We ran RPBE at r2SCAN's lattice on a Ge–O defect pair (Ge_Si–O_i) in low quartz (silica) (charge -2, C1 symmetry, atom: the defect's O, with 1 Si and 1 Ge as neighbours) and found that its ωE (stiffest axis, all other atoms clamped) is 709 cm^-1.